According to rev-vdW-DF2, CH3OH on EtCp-precovered Ru(10-15) (1.8 EtCp/nm²) (simulation cell of 1.69 nm² in the surface plane) (remark: this method missed its lab check on clean surfaces; the clean surface's cell may differ in width) has an adsorption energy penalty vs. the clean surface (positive = weaker binding) of 0.25 eV.
According to GGA-PBEsol, substitutional bismuth at the Σ7 (321)[-111] symmetric tilt grain boundary of fcc Au (coverage of 1 Bi per 0.32 nm² of grain boundary, strained in tension perpendicular to the boundary at 0 K without Poisson contraction, 44-site bicrystal supercell with a smallest lateral dimension of 5.1 Å and boundaries separated by 12 Å) (remark: not checked against measurements; a rearranged structure's, as its atoms slid first; usually a few % past an instability) has a theoretical tensile strength (peak normal stress) of 10.0 GPa.
According to r2SCAN with HSE06 band edges, Pt on Ti's site in Pb2ZrTiO6 (space group R3m) (with the pure elements as reservoirs) (remark: not checked against measurements) has a defect formation enthalpy with the Fermi energy at midgap of 8.39 eV and a preferred defect charge q with the electron chemical potential at mid-gap of 0.00 e.
At the rev-vdW-DF2 level, gaseous Ce2(OtBu)8 in the saturated vapor over solid Ce2(OtBu)8 (molecular crystal, SG P21/c, 2 f.u./primitive cell) (remark: this method missed its lab check on differences between like compounds; melting and decomposition are ignored; this method overstates metal-organics' vapor pressures, on average over tenfold; a very soft mode may overstate the entropy and pressure; this functional's sublimation energies depend on the pseudopotentials) shows a mol. frac. at temp. where VP is 1 Torr of 3.1e-05.
According to HSE06, Al-site Os (Os_Al) in alpha-Al2O3 (space group R-3c, No. 167) (charge +3, spin 1, about C1 symmetry, nucleus: O with 1 Os at 1.94 Å and 3 Al at 1.94 to 2.15 Å, 1.94 Å from the atom with the most spin) has a smallest-magnitude principal value of the ¹⁷O hyperfine tensor of 1.89 MHz, a ¹⁷O principal hyperfine coupling constant (middle by magnitude) of 3.02 MHz, a principal component of A(¹⁷O) with the largest absolute value of -13.6 MHz and a core contribution to the ¹⁷O Fermi contact term of 3.80 MHz.
At the RPBE//rev-vdW-DF2 level, the reaction Hf(NH2)Cp2Cl2* → HfCp2(NH)Cl2* + H* on Hf/N-terminated HfN(100) (remark: an adsorbate's ring lies on the surface, and has nearly left its metal) shows an E_a from the adsorbed reactant of 1.06 eV.
At the PBEsol ΔSCF on r2SCAN+rVV10 geometries level, a surface Ti atom (bonded to 10 Ti, and to Si of the adsorbate; 0.3 Å below the adsorbate-free surface's top heavy atom) beside the adsorbed product of the step SiH4 → SiH3* + H* on bare Ti(0001) (coverage 0.84 per nm²) (remark: its lab check passed, but had no case like this; the product may have lower forms) shows a binding energy of the Ti 2p3/2 photoemission line (zero at the Fermi level, calibrated using one measured line) of 453.38 eV and a Ti 2p3/2 relative binding energy (substrate line set to zero) of -0.36 eV.
According to HSE06, Ga-site Mn (Mn_Ga) in monoclinic Ga2O3 (charge -1, spin 5/2, on the Ga site with 6 O at a mean 2.00 Å, about Cs symmetry, nucleus: Ga with 4 O at 1.80 to 1.87 Å, 3.27 Å from the atom with the most spin, mean of 2 alike) (remark: the isotropic part lacks core polarization) has a smallest-magnitude principal value of the ⁶⁹Ga hyperfine tensor of 4.96 MHz, an intermediate-magnitude principal value of the ⁶⁹Ga hyperfine tensor of 5.58 MHz and a ⁶⁹Ga A-tensor eigenvalue of largest magnitude of 6.68 MHz.
According to HSE06, a Si dangling bond (backed by one Ge, one O and one Si) near the interface of SiO2 on Si0.5Ge0.5(001) strained to Si (0.7 Å into the Si0.5Ge0.5 from interface 2, total charge -1, reaction: Si-H + H in a bond of the channel → bare Si + H2) (remark: one path at one site in one model; the bonds that change differ from those named; the products have a lower arrangement; this method missed its lab check) has an energy of the final state relative to the neutral dangling bond alone, H2 in the gas and an electron at the conduction edge of Si0.5Ge0.5 of 0.67 eV.
At the HSE06 on r2SCAN geometries level, an In atom (bonded to 5 O; 3.07 Å from the defect) (the higher in coupling of 2 such) at interstitial H (charge -1; as H on metal; nearest metals Ga at 1.7 Å, Ga at 2.0 Å, In at 3.1 Å, In at 3.1 Å and In at 3.3 Å) in amorphous In-Ga oxide (In:Ga = 1:1) (remark: such values missed their lab check, which had only other elements; a learned potential made the glass; usually not the lowest form at this charge) shows a C_Q (e²qQ/h) of ¹¹⁵In of 192 MHz.
According to r2SCAN on HSE06 geometries, a defect pair of O-site N and Hf-site Y (N_O–Y_Hf) in m-HfO2 (charge -1, spin 1/2, on the O site with 4 Hf at a mean 2.20 Å, about C1 symmetry, nucleus: O with 4 Hf at 2.12 to 2.30 Å, 2.6 Å from the atom with the most spin) (remark: this charge is never the stable one; in a test radical the isotropic part was over 25% off the all-electron value) has an isotropic hyperfine interaction with the oxygen-17 nucleus of -14.8 MHz and an anisotropic part b of the ¹⁷O hyperfine interaction (A∥ = a_iso + 2b) of -6.02 MHz.
According to RPBE//rev-vdW-DF2, the reaction ZrCp2Cl2* + SiCl3* → ZrCp2Cl* + SiCl4* on Si-terminated ZrSi2(021) (axes c < a < b) (remark: this method puts whole depositions too far uphill) has a Δ_rE for separately adsorbed species of 0.56 eV.
At the HISS level, an N vacancy near the pseudomorphic Al0.25Ga0.75N/GaN(0001) interface (1.0 Å into the Al0.25Ga0.75N from interface 1, the Ga face, (0001), of GaN against Al0.25Ga0.75N, total charge +1, reaction: the N vacancy + H2 → 2 H on its cations) (remark: one path at one site in one model; not checked against measurements) shows an activation barrier in the forward direction of 0.18 eV, a backward barrier of 2.18 eV and an energy change of the reaction (products minus reactants) of -2.00 eV.
According to RPBE ΔSCF on r2SCAN+rVV10 geometries, a C atom (bonded to 2 H, N and C; C-N 1.46 Å, C-C 1.52 Å) of intact adsorbed Zr(NEtMe)4 on bare Ir(111) (coverage 0.63 per nm²) (remark: not checked against measurements) has a core-level C 1s binding-energy shift (relative to C bonded to 2 H, N and C in gaseous Zr(NEtMe)4, after adding the adsorbate-free surface's work function) of -0.59 eV.
At the RPBE//rev-vdW-DF2 level, Al(CH3CH(CH2)CH3)3 adsorbed on Al-terminated θ-CuAl2(001) precovered with 2.7 (Cp) per nm² (simulation cell of 1.83 nm² in the surface plane) (remark: the same calculation in rev-vdW-DF2 missed its lab check on clean surfaces; an adsorbed state may be short-lived; it binds differently on the clean surface) shows an adsorption energy penalty vs. the clean surface (positive = weaker binding) of 0.24 eV.
According to r2SCAN+rVV10 with HSE06 band edges, Al-site Er (Er_Al) in cubic Al4 As1 Sb3 (space group P-43m, No. 215) (ordered alloy, under the most favorable growth conditions for the defect, Δμ_Er = -2.35 eV and Δμ_Al = 0 eV relative to the elemental phases) (remark: the guest's 4f shell is frozen; not checked against measurements) has an energy of formation for net charge 0 with the electron chemical potential at the VBM of 2.04 eV and a defect formation enthalpy with the Fermi energy at midgap of 2.04 eV.
According to binary-encounter-Bethe (BEB) theory on G0W0 levels//ωB97X-D3(BJ), gaseous SiMeBr3 (name: tribromo(methyl)silane) (remark: this method missed its lab check) has a maximum total ionisation cross section by electron impact of 18.7 Å².
At the GGA-PBEsol level, Ruddlesden-Popper-type Sr4Sn3O10 (stress-free, space group P21/c, the ideal Ruddlesden-Popper cell's axes a ≤ b, single domain at 0 K and fixed strain) (remark: the Ruddlesden-Popper cell can't hold tilts that may lower it) shows a static k-value in the a direction of 17.7, a static permittivity ε_b of 17.7 and an ε_c(0) of 14.3.
According to rev-vdW-DF2//r2SCAN+rVV10, the reaction P(SiH3)3(g) → P(SiH3)2* + SiH3* (dissociative adsorption; P(SiH3)2 goes to the Si adatom and SiH3 to the Si rest atom) at an adatom and the nearest rest atom (bare Si and bare Si) on clean Si(111)-(2×2) with adatoms (1.54 nm² slab cell) (remark: not checked against measurements) has an E(product) − E(separated reactants) of -2.28 eV.
According to r²SCAN, an extra Sc atom in porous organosilicate glass (SiCOH) with two methyl groups to three Si (charge +1, mean over cells) (remark: the glass is a bond-switching model; a saddle is unconfirmed) has an atoms-in-molecules charge of Sc at the migration TS of 1.93 e, a net spin moment at the migration saddle point of 0.0 μ_B, a first-neighbor distance of Sc at the saddle point for migration of 1.81 Å and a network deformation energy of the glass in the activated state of the diffusion hop of 7.93 eV.
According to RPBE//r2SCAN+rVV10, the etch step CF4(g) → CF2 (on 1 N) + 2 F (each on 1 Si), with the surface's Si-N formed (CF4 breaking its C-F bond) on bare β-Si3N4(0001) (1.50 nm² cell) (remark: not checked against measurements; the surface is metastable, as it has a lower form) has an intrinsic activation energy (relative to the adsorbed reactant) of 0.41 eV, a transition-state energy relative to the separated reactants of 0.73 eV, a barrier height for the reverse reaction of 4.45 eV and a highest overall barrier between any state and a later state on the energy profile of 0.73 eV.
At the r2SCAN ΔSCF on r2SCAN+rVV10 geometries level, an F atom (in F4S, which has no bond to the surface; bonded to S; accepting an H bond from N; one of 2 alike) of reacted SF6 (split into F4S (with no bond to the surface) and 2 × F (on Ti)) on TiN(111) slab capped by a complete layer of NH in place of the next N plane (areal coverage of 1.08 per square nanometer) (remark: its lab check passed, but had no case like this; an idealized termination; other products may be lower; a charge-transfer final state, so the main line may lie higher) shows a binding energy of the F 1s photoemission line (zero at the Fermi level, calibrated using one measured line) of 685.42 eV.
According to optB86b-vdW on r2SCAN geometries, Sn migration by the vacancy mechanism in Ni3Si (space group Pm-3m) (starting from Sn on Ni's site and a vacancy of Ni, whose lowest pair has Sn moved to Si's site, rich limits set by the pure elements or spontaneous vacancies, ignoring other compounds) (remark: the same calculation in r2SCAN missed its lab check; an upper bound; diffusion in real samples may be far faster) has an activation energy for diffusion including vacancy formation in the nickel-rich limit of 2.17 eV and an activation energy for diffusion including vacancy formation in the silicon-rich limit of 1.57 eV.
At the r2SCAN+rVV10 with HSE06 band edges level, Al-site Re (Re_Al) in cubic Al1 As4 In3 (space group P-43m, No. 215) (atomically ordered alloy) (remark: spin-orbit coupling matters here, and is left out; less sure for a partly filled d or f shell; a charge may not be stable) shows a transition level ε(2+/+) measured from the VBM of 0.29 eV and a transition level ε(2+/+) measured down from the CBM of 0.75 eV.